epitaxial Al0.25Ga0.75N constrained to the in-plane lattice of its GaN(0001) substrate, Al atom (bonded to 4 N at 1.89 to 1.91 Å; 3.9 Å from the defect's centre; 1.6 Å into the Al0.25Ga0.75N from the interface at the Ga face (0001) of GaN) at interstitial H (charge +1; 0.2 Å into the Al0.25Ga0.75N from the interface at the Ga face (0001) of GaN) in a stack by PBEsol ΔSCF on HSE06 geometries (remark: atoms' shifts narrowly missed their lab check; one small model of the interface; the alloy is an ordered stand-in; the frozen core made Al's shifts 12% off in test molecules) -> Al 2p core-level shift relative to the same atom in the defect-free structure 0.25 eV, Al 2p ΔBE, initial-state part (with defect minus without, same atom) 0.24 eV, Al 2p chemical shift due to final-state effects, relative to the same atom in the defect-free system 0.01 eV